Computed values

crystal; theory; remark; result
ring-opening reaction of cyclo[C(O)CCCHCHCHCHCH]* to adsorbed CCCHCHCHCHCHCO over Cu(111); r2SCAN+rVV10//rev-vdW-DF2; "the same calculation in rev-vdW-DF2 missed its lab check; a lower path, on which other bonds change too, may exist"; forward barrier Ea,fwd, referenced to the adsorbed reactant 1.48 eV
the reaction CH3CCH* → CH3CC* + H* on Al/Sc-terminated Al3Sc(111); r2SCAN+rVV10//rev-vdW-DF2; the same calculation in rev-vdW-DF2 missed its lab check; "forward barrier Ea,fwd, referenced to the adsorbed reactant 1.46 eV; transition-state energy relative to the gas-phase reactant -0.91 eV"